First-principles data

With WC, we obtain for a germanium substitutional on aluminum (Ge_Al) in lanthanum aluminium oxide (Imma) (25% Ge doping) (remark: doubtful) a net spin magnetic moment per cell of 0.364 μB and a max. atomic spin moment m_s of 0.041 μB.
Calculations on Al5NiTi (Cm) with r2SCAN meta-GGA yield a lattice constant a of 4.929 Å, a b lattice parameter of 2.845 Å, a c lattice constant of 15.18 Å, a ρ of 3.789 g/cm³, a mean NN distance of 2.653 Å and a mean interatomic distance between nickel and its 6 nearest neighbouring atoms of 2.456 Å.
With r2SCAN meta-GGA, we obtain for the neutral sulfur self-interstitial (S_i) in GaHfS (P4/nmm) (48 atoms per supercell) an average DOS within approximately ±0.4 eV of the Fermi level of 0.241 states/eV per atom.
Calculations on cerium monoxide(001) (Fm-3m) (film thickness 12.3 Å) with HSE06 hybrid DFT (remark: doubtful: it includes the strain energy of another functional's geometry) yield a surface energy per unit area of 1.15 J/m².
Calculations on a tin substitutional on gallium (Sn_Ga) in GaNb4C2P (P-6m2) (1 of 4 replaced) with HISS yield an average DOS within approximately ±0.4 eV of the Fermi level of 0.307 states/eV per atom.
With HSE06 hybrid DFT, we obtain for SnCa4Te5 (I4/mmm) (remark: doubtful: the k-mesh, or the interpolation on it, may be too coarse) a strong optical absorption onset E_onset at 10 μm⁻¹ of 2.079 eV, a reflectance (589 nm) of 43.93 %, an index of refraction at 589 nm of 4.836 and an extinction coefficient κ (λ = 589 nm) of 0.665.
Calculations on the neutral strontium vacancy (V_Sr) (8-fold site) in Cr2Sr3O8 (C2) (26 atoms per supercell) with r2SCAN meta-GGA yield a maximum atomic displacement in the host lattice of 0.310 Å.
With DFT (PBEsol), we obtain for V substituting for Cr in Cr2AlB2 (Cmmm) (25% V) an average DOS within approximately ±0.4 eV of the Fermi level of 0.669 states/eV per atom.